crystal & system & functional & remark & ¹⁷O quadrupole coupling constant (C_Q) [MHz] \\
\hline
melt-quenched amorphous InGaZnO4 (quench rate 270 K/ps) & O atom (bonded to 1 In and 2 Ga; 3.91 Å from the defect) at an O vacancy holding two H (charge +2; as one H on metal and a hydroxyl; the missing O was bonded to 3 Zn; nearest metals Zn at 1.8 Å, Zn at 2.2 Å, Zn at 2.5 Å, Zn at 3.2 Å and In at 3.7 Å) & HSE06 on r²SCAN geometries & such values missed their lab check; a learned potential made the glass & 4.79 \\